Simulation summary

Crystal; Symmetry; System; Functional; IP [eV]
orthorhombic GaAl₂PAs₂(100) slab; Imm2, no. 44; 8.0 Å thin film; LAK; 5.7
rhombohedral Al₄P₂AsSb(112̄0) slab; R3m, no. 160; 8.1 Å thin film; r2SCAN+D3(BJ); 5.4